Computed values

According to DFT (LDA), a hafnium atom occupying a nickel lattice site (HfNi) in awaruite (FeNi$_{3}$) (substituted fraction x = 1/24) (remark: doubtful) has a total spin magnetic moment of the cell of 34.13 μB.

At the PET-MAD-S 1.6 (machine-learned potential) level, Si substituting for Ga (site 2 of 3) in Y2IrPd3Ga4 (P-4m2) (1 in 12) shows a substitution energy E$_{sub}$ of -0.05 eV.

According to mBEEF, Pt$_{4}$Rh$_{3}$Ru$_{2}$(1 0 0) (#12) (10.9 Å slab) (remark: doubtful: it includes the strain energy of another functional's geometry) has a surface formation energy of 2.83 J/m².

According to rMS-RPBEl, FeRh2In (Fm-3m) has a computed energy band gap of 0.00 eV.

According to DFT-PBEsol, MgRhCo2C (Pmmm) has an average DOS within approximately ±0.4 eV of the Fermi level of 0.799 states/eV per atom, a spin polarization near E$_{F}$ of -35.74 % and a largest local magnetic moment (spin contribution) of 0.510 μB.

According to DFT-r2SCAN, Ag$_{2}$STe(1 1 0) (#36) (12.2 Å slab) has an E$_{vac}$ − E$_{VBM}$ of 4.32 eV.

At the optB88-vdW level, a neutral silver antisite on the copper site (AgCu) in Ag$_{2}$Cu (#123) (periodic cell with 24 atoms) shows an average DOS within approximately ±0.4 eV of the Fermi level of 0.263 states/eV per atom.

According to DFT-PBEsol, GeNi$_{3}$Se$_{4}$(1 0 0) (#121) (13.4 Å slab) has an average DOS within approximately ±0.2 eV of the Fermi level of 0.691 states/eV per atom.

According to DFT-HSE06, MgZnF2 (R-3m) has a computed energy band gap of 0.00 eV.

According to DFT-PBEsol, a neutral vacant platinum site (VPt) (site 3 of 3) in Al$_{3}$Ca$_{2}$MgPt$_{4}$ (#115) (vs. pure elements, 40 atoms/cell) has a ΔE$_{f}$ of 2.59 eV.

According to BLYP+U, Be substituting for N in SiN2 (Pa-3) (1 in 32) has a total spin magnetic moment of the cell of 1 μB and a largest local magnetic moment (spin contribution) of 0.220 μB.

At the DFT-PBEsol level, SnSi3CGe3 (Amm2) shows an average DOS within approximately ±0.4 eV of the Fermi level of 0.266 states/eV per atom.

At the DFT-HSE06 level, HfZr2MoN4 (P3m1) shows an average DOS within approximately ±0.4 eV of the Fermi level of 0.399 states/eV per atom.

At the DFT-PBEsol level, the (110) surface of Nb4VMn5 (P4/mmm) (6.3 Å film) (remark: doubtful) shows a computed energy band gap of 0.00 eV.

According to r²SCAN+rVV10, a nitrogen atom occupying an oxygen lattice site (NO) (next to 1 Mg and 2 Ni) in Mg$_{2}$Ni$_{3}$O$_{8}$ (#12) (substituted fraction x = 1/16) has a total spin magnetic moment of the cell of 1 μB and a largest local magnetic moment (spin contribution) of 0.749 μB.

At the PET-OMat-S (machine-learned potential) level, AgAsLiMnTe$_{4}$ (#82) shows a Hill-averaged shear modulus G$_{H}$ of 6.34 GPa, an aggregate Young's modulus Y (VRH) of 17.79 GPa, a highest zone-center phonon frequency of the computed cell of 318.9 1/cm, a VRH Poisson's ratio of 0.402, an isotropic aggregate V$_{P}$ of 2.796 km/s and a polycrystalline transverse sound velocity of 1.131 km/s.

According to DFT-PBEsol, the (001) surface of Pd2Cu2Sn (C2/m) (13.6 Å film) has an average DOS within approximately ±0.2 eV of the Fermi level of 0.418 states/eV per atom.

At the r²SCAN+SOC level, a neutral silver interstitial (Ag$_{i}$) in Ag$_{3}$Ba$_{2}$PdSb$_{4}$ (#115) (vs. pure elements, 30 atoms/cell) (remark: doubtful: it includes the strain energy of another functional's geometry) shows a ΔE$_{f}$ of 0.85 eV.

At the DFT-HSE06 level, a neutral B interstitial in RhIn2 (I4/mcm) (24-atom cell, Rh-rich) (remark: doubtful: it includes the strain energy of another functional's geometry) shows a ΔE$_{f}$ of 2.12 eV.

At the r²SCAN+D3(BJ) level, a 2D sheet of Pt$_{2}$S$_{10}$Sn$_{3}$ (#12) (1 ML) shows a formation energy per atom of -0.50 eV per atom.

According to HISS, Ba$_{5}$Mg(1 1 0) (#123) (9.2 Å slab) has an E$_{vac}$ − E$_{F}$ of 2.38 eV.

According to TM, a film with its surfaces parallel to the (10$\bar{1}$0) planes of AlGa$_{2}$Pd$_{2}$ (about 11 Å thick, orientation given in the ordered crystal's axes, with thallium in place of the outermost gallium) has an E$_{vac}$ − E$_{F}$ of 4.04 eV.

According to HLE17, a cobalt atom occupying a hafnium lattice site (CoHf) in OII-hafnium oxide (x_Co = 25%) (remark: doubtful: the cells may be in different spin or electronic states, so their differences needn't come from the stated change) has a computed width of the largest electronic gap close to E$_{F}$ of 1.720 eV and a computed highest occupied to lowest unoccupied eigenvalue gap of 0.168 eV. In experiments on HfO2 (phase not stated), the band gap is 6.0 eV (gate dielectric).

According to r²SCAN+rVV10+SOC, a neutral vacant zinc site (VZn) in AuC$_{2}$Nb$_{4}$Zn (#187) (vs. pure elements, 32 atoms/cell) (remark: doubtful: it includes the strain energy of another functional's geometry) has a ΔE$_{f}$ of 2.58 eV.